K2UI4Br2 in C2/m by r²SCAN+U → energy offset ΔE to the next same-spin valence band 0.04 eV
LaGdZr2O7 in Imma by DFT-r2SCAN → energy offset ΔE to the next same-spin valence band 0.00 eV